* AlCoTi (#107), -1.5% axial strain in the [001] direction: WC DOS within ~0.2 eV of E$_{F}$ 0.973 states/eV per atom, average Fermi velocity 2.195 10⁵ m/s
* ordered Ti$_{1.5}$Hf$_{0.5}$AlC (#156): OFR2 DOS within ~0.2 eV of E$_{F}$ 0.339 states/eV per atom